Relaxed structures from a DFT study of Sb substituting for Si at the coincidence interface of tetragonal MoSi2(110) with Ru(0001)

They can include metastable forms and reference structures, such as a clean host or a free molecule. Learned potentials proposed many of the starting structures, and made any amorphous part.

A slab (Mo42Ru76SbSi83), relaxed in r2SCAN with the first 40 atoms held:
202
Lattice="11.2827 3.9183 0 2.2264 11.755 0 0 0 32.8" pbc="T T F"
Ru 11.174 4.045 12.641
Ru 4.517 6.763 12.632
Ru 7.718 11.385 12.621
Ru 8.414 4.146 12.697
Ru 5.794 4.339 12.726
Ru 3.049 4.601 12.699
Ru 10.044 6.391 12.733
Ru 10.327 11.201 12.713
Ru 9.198 13.716 12.724
Ru 4.152 2.087 12.823
Ru 1.459 2.294 12.751
Ru 1.868 7.049 12.75
Ru 11.603 8.72 12.773
Ru 8.821 8.961 12.766
Ru 7.291 6.722 12.864
Ru 6.128 9.218 12.923
Ru 3.401 9.275 12.852
Ru 4.854 11.588 12.882
Ru 11.992 13.379 12.906
Si 9.343 4.796 14.847
Si 4.746 4.825 14.857
Si 2.537 6.048 14.893
Si 11.501 6.079 14.883
Si 4.74 10 14.894
Si 9.266 10.03 14.899
Si 9.257 12.56 14.854
Si 2.491 0.957 14.975
Mo 2.497 3.477 15.039
Mo 4.809 7.426 15.013
Si 2.464 8.647 14.961
Si 7.117 8.63 14.982
Mo 2.495 11.251 15.018
Mo 6.958 11.342 15.02
Mo 11.532 11.267 15.026
Si 4.84 2.19 15.078
Mo 7.038 3.479 15.077
Si 7.064 5.976 15.079
Mo 9.29 7.379 15.06
Si 11.446 14.008 15.076
Si 11.501 8.676 15.174
Ru 1.372 0.729 6.511
Ru 5.634 2.796 6.507
Ru 2.914 3 6.505
Ru 9.909 4.867 6.518
Ru 7.189 5.072 6.51
Ru 4.446 5.258 6.515
Ru 1.714 5.476 6.504
Ru 11.454 7.127 6.506
Ru 8.715 7.33 6.509
Ru 5.99 7.542 6.51
Ru 3.256 7.749 6.511
Ru 10.262 9.6 6.507
Ru 7.521 9.809 6.509
Ru 4.792 10.016 6.5
Ru 2.056 10.22 6.51
Ru 11.8 11.878 6.505
Ru 9.079 12.08 6.518
Ru 6.332 12.277 6.51
Ru 10.61 14.335 6.508
Ru 4.21 2.101 8.54
Ru 1.479 2.312 8.54
Ru 11.229 3.955 8.535
Ru 8.477 4.163 8.547
Ru 5.77 4.367 8.541
Ru 3.004 4.573 8.527
Ru 10.029 6.458 8.531
Ru 7.293 6.658 8.547
Ru 4.568 6.859 8.534
Ru 1.827 7.06 8.541
Ru 11.568 8.708 8.527
Ru 8.835 8.914 8.539
Ru 6.091 9.121 8.54
Ru 3.37 9.335 8.532
Ru 10.39 11.172 8.528
Ru 7.628 11.384 8.539
Ru 4.909 11.586 8.537
Ru 11.925 13.449 8.547
Ru 9.183 13.671 8.54
Ru 1.383 0.717 10.646
Ru 2.901 2.999 10.631
Ru 9.895 4.87 10.579
Ru 4.449 5.242 10.569
Ru 8.72 7.341 10.645
Ru 3.259 7.77 10.639
Ru 7.504 9.789 10.649
Ru 11.8 11.87 10.638
Ru 9.088 12.091 10.573
Ru 5.611 2.781 10.662
Ru 7.18 5.116 10.666
Ru 1.713 5.49 10.664
Ru 11.46 7.13 10.671
Ru 5.987 7.553 10.669
Ru 10.257 9.593 10.674
Ru 4.789 10.015 10.657
Ru 2.063 10.216 10.675
Ru 6.318 12.282 10.669
Ru 10.644 14.311 10.664
Si 3.641 4.119 17.245
Si 3.654 6.744 17.221
Si 5.894 8.04 17.249
Mo 3.636 9.337 17.248
Si 5.88 10.653 17.226
Si 10.404 10.653 17.244
Si 3.609 11.945 17.233
Si 12.649 11.949 17.247
Si 8.121 11.956 17.227
Mo 3.636 1.513 17.256
Si 1.381 2.813 17.254
Si 5.925 2.825 17.282
Si 8.167 4.115 17.253
Mo 1.395 5.431 17.264
Mo 5.893 5.432 17.269
Mo 10.423 5.418 17.272
Si 8.168 6.733 17.268
Si 10.381 8.024 17.302
Mo 8.138 9.357 17.254
Mo 10.392 13.242 17.26
Si 12.666 14.566 17.26
Si 4.765 2.154 19.521
Mo 2.515 3.467 19.52
Mo 7.035 3.464 19.521
Si 4.781 4.779 19.525
Si 9.299 4.775 19.518
Si 2.505 6.075 19.526
Si 7.013 6.071 19.521
Si 11.53 6.066 19.517
Mo 4.764 7.385 19.518
Mo 9.278 7.385 19.527
Si 2.514 8.695 19.508
Si 7.027 8.701 19.512
Si 11.552 8.698 19.522
Si 4.746 9.989 19.506
Si 9.261 9.994 19.519
Mo 2.494 11.299 19.519
Mo 7.009 11.305 19.515
Mo 11.53 11.298 19.518
Si 4.756 12.612 19.518
Si 9.275 12.613 19.521
Si 11.51 13.902 19.515
Mo 3.646 1.505 21.771
Si 1.393 2.814 21.783
Si 5.917 2.818 21.806
Si 3.636 4.113 21.781
Si 8.151 4.112 21.781
Mo 1.381 5.423 21.775
Mo 5.897 5.431 21.775
Mo 10.409 5.421 21.783
Si 3.645 6.735 21.783
Si 8.155 6.731 21.796
Si 5.885 8.03 21.779
Si 10.399 8.031 21.785
Mo 3.629 9.343 21.771
Mo 8.145 9.343 21.774
Si 5.889 10.654 21.775
Si 10.41 10.654 21.782
Si 3.611 11.949 21.78
Si 8.13 11.952 21.777
Si 12.65 11.952 21.779
Mo 10.4 13.254 21.772
Si 12.653 14.569 21.788
Mo 7 3.445 23.986
Mo 2.505 3.464 24.021
Mo 4.763 7.387 24.017
Mo 9.28 7.398 24.025
Mo 2.506 11.294 24.021
Mo 7.006 11.3 24.018
Mo 11.535 11.295 24.018
Si 4.755 2.15 24.052
Si 4.79 4.786 24.07
Si 9.287 4.769 24.096
Si 7.019 6.04 24.097
Si 2.494 6.064 24.061
Si 11.516 6.062 24.063
Si 2.515 8.698 24.057
Si 7.033 8.698 24.059
Si 11.55 8.695 24.065
Si 4.743 9.987 24.055
Si 9.258 9.992 24.056
Si 4.762 12.62 24.062
Si 9.289 12.618 24.067
Si 11.486 13.924 24.094
Mo 3.648 1.521 26.226
Mo 1.382 5.415 26.222
Mo 10.403 5.409 26.238
Mo 3.64 9.329 26.209
Mo 8.149 9.364 26.214
Si 1.375 2.799 26.278
Si 5.965 2.853 26.251
Si 3.617 4.106 26.273
Mo 5.893 5.448 26.251
Si 3.682 6.73 26.276
Si 8.194 6.759 26.294
Si 5.88 8.034 26.278
Si 10.376 8.027 26.3
Si 5.91 10.669 26.289
Si 10.426 10.691 26.276
Si 3.599 11.925 26.297
Si 12.65 11.935 26.282
Si 8.108 11.954 26.269
Mo 10.41 13.245 26.25
Si 12.689 14.578 26.285
Sb 8.07 4.07 27.674
